- elementary step C2H2* → CHC* + H* over Al/Rh-terminated RhAl(110) with 15.8 Al adatoms per nm², cell cross-section 1.01 nm^2: optB88-vdW//rev-vdW-DF2 (remark: the same calculation in rev-vdW-DF2 missed its lab check on clean surfaces' barriers; the surface itself rearranges) forward activation barrier from the adsorbed reactant 1.64 eV, Ea,app (from the gas-phase reactant) -0.37 eV, difference in gas-referenced transition-state energy between the covered and clean surfaces (covered − clean) 0.34 eV